1. an isolated pair of neutral F and Y atoms, lowest electronic state found, relative to the separate atoms: scalar-relativistic CCSD(T) (remark: not checked against measurements) two-body interaction energy at 1.6 Å separation -4.840 eV
2. isolated neutral Ni–I atom pair, ΔE = E<sub>pair</sub> − ΣE_atom, lowest electronic state identified: scalar-relativistic r2SCAN (remark: not checked against measurements) two-body interaction energy at 2.2 Å separation -2.942 eV
3. isolated neutral O–Re atom pair, ΔE = E<sub>pair</sub> − ΣE_atom, lowest electronic state identified: scalar-relativistic CCSD(T) (remark: not checked against measurements; lacks spin-orbit coupling, which matters here) two-body interaction energy at 0.8 Å separation 145.1 eV, two-body interaction energy at 0.9 Å separation 80.88 eV, two-body interaction energy at 1 Å separation 44.57 eV, two-body interaction energy at 1.1 Å separation 22.73 eV, two-body interaction energy at 1.2 Å separation 9.674 eV, two-body interaction energy at 1.3 Å separation 2.012 eV
4. isolated neutral Tc–In atom pair, ΔE = E<sub>pair</sub> − ΣE_atom, lowest electronic state identified: scalar-relativistic r2SCAN (remark: not checked against measurements) two-body interaction energy at 0.8 Å separation 588.0 eV, two-body interaction energy at 0.9 Å separation 359.4 eV, two-body interaction energy at 1 Å separation 229.3 eV
5. isolated neutral Be–Os atom pair, ΔE = E<sub>pair</sub> − ΣE_atom, lowest electronic state identified: scalar-relativistic r2SCAN (remark: not checked against measurements; lacks spin-orbit coupling, which matters here) two-body interaction energy at 0.7 Å separation 158.0 eV, two-body interaction energy at 0.8 Å separation 94.05 eV, two-body interaction energy at 0.9 Å separation 56.69 eV, two-body interaction energy at 1 Å separation 34.85 eV, two-body interaction energy at 1.1 Å separation 21.18 eV, two-body interaction energy at 1.2 Å separation 12.84 eV
6. isolated neutral Sc–Br atom pair, ΔE = E<sub>pair</sub> − ΣE_atom, lowest electronic state identified: scalar-relativistic PBE0 (remark: not checked against measurements) two-body interaction energy at 0.25 Å separation 7967.2 eV, two-body interaction energy at 0.3 Å separation 5197.3 eV, two-body interaction energy at 0.35 Å separation 3595.7 eV, two-body interaction energy at 0.4 Å separation 2557.3 eV, two-body interaction energy at 0.45 Å separation 1793.3 eV, two-body interaction energy at 0.5 Å separation 1291.7 eV
7. isolated neutral Na–W atom pair, ΔE = E<sub>pair</sub> − ΣE_atom, lowest electronic state identified: scalar-relativistic ωB97M-V (remark: not checked against measurements) two-body interaction energy at 0.25 Å separation 7763.5 eV, two-body interaction energy at 0.3 Å separation 4952.8 eV, two-body interaction energy at 0.35 Å separation 3290.7 eV, two-body interaction energy at 0.4 Å separation 2279.6 eV, two-body interaction energy at 0.45 Å separation 1628.5 eV, two-body interaction energy at 0.5 Å separation 1184.0 eV
8. isolated neutral Ru–Ba atom pair, ΔE = E<sub>pair</sub> − ΣE_atom, lowest electronic state identified: scalar-relativistic Hartree-Fock (remark: not checked against measurements) two-body interaction energy at 0.8 Å separation 679.7 eV, two-body interaction energy at 0.9 Å separation 434.7 eV, two-body interaction energy at 1 Å separation 277.8 eV, two-body interaction energy at 1.1 Å separation 175.8 eV, two-body interaction energy at 1.2 Å separation 111.1 eV, two-body interaction energy at 1.3 Å separation 70.50 eV
9. an isolated pair of neutral Cd and Sn atoms, lowest electronic state found, relative to the separate atoms: scalar-relativistic ωB97M-V (remark: not checked against measurements) two-body interaction energy at 0.8 Å separation 673.4 eV, two-body interaction energy at 0.9 Å separation 425.3 eV, two-body interaction energy at 1 Å separation 276.8 eV, two-body interaction energy at 1.1 Å separation 182.0 eV, two-body interaction energy at 1.2 Å separation 117.7 eV, two-body interaction energy at 1.3 Å separation 76.14 eV
10. isolated neutral Na–Sc atom pair, ΔE = E<sub>pair</sub> − ΣE_atom, lowest electronic state identified: scalar-relativistic LDA (remark: not checked against measurements) two-body interaction energy at 0.125 Å separation 11438.9 eV, two-body interaction energy at 0.15 Å separation 8337.0 eV, two-body interaction energy at 0.2 Å separation 4798.0 eV, two-body interaction energy at 0.25 Å separation 2997.3 eV, two-body interaction energy at 0.3 Å separation 2012.4 eV, two-body interaction energy at 0.35 Å separation 1434.2 eV
11. isolated neutral Zn–Zn atom pair, ΔE = E<sub>pair</sub> − ΣE_atom, lowest electronic state identified: scalar-relativistic MP2 (remark: not checked against measurements) two-body interaction energy at 1.4 Å separation 16.90 eV, two-body interaction energy at 1.5 Å separation 11.21 eV, two-body interaction energy at 1.6 Å separation 7.507 eV, two-body interaction energy at 1.8 Å separation 3.426 eV, two-body interaction energy at 2 Å separation 1.582 eV, two-body interaction energy at 2.2 Å separation 0.728 eV
12. an isolated pair of neutral Ge and In atoms, lowest electronic state found, relative to the separate atoms: scalar-relativistic PBE0 (remark: not checked against measurements) two-body interaction energy at 0.3 Å separation 9578.8 eV, two-body interaction energy at 0.35 Å separation 6429.1 eV, two-body interaction energy at 0.4 Å separation 4530.4 eV, two-body interaction energy at 0.5 Å separation 2293.8 eV, two-body interaction energy at 0.6 Å separation 1250.7 eV, two-body interaction energy at 0.7 Å separation 742.0 eV